Calculated properties

We ran PBEsol on K5Sr2P3 (I4/mmm) and found that its atomic volume is 32.8 Å3/atom.
When a P_Se center (6-fold site) in Bi3Se4 (R-3m) (6.25% P doping) is calculated with PBE+D3(BJ) (remark: doubtful), the density of electronic states g(E) within roughly 0.4 eV on either side of the Fermi level is 0.294 states/eV per atom.
When YMnAl (P4/nmm) is calculated with r²SCAN, the density of electronic states g(E) within roughly 0.2 eV on either side of the Fermi level is 0.521 states/eV per atom, the spin polarisation of the electronic states near the Fermi level is 12.02 % and the maximum site-projected spin moment is 3.240 μB.
When the (0001) face of corundum-type indium oxide (R-3c) (7.3 Å thin film) is calculated with PBE, the electron affinity χ is 5.12 eV. Experiment gives In2O3 (Ia-3) an electron affinity of 4.5 eV.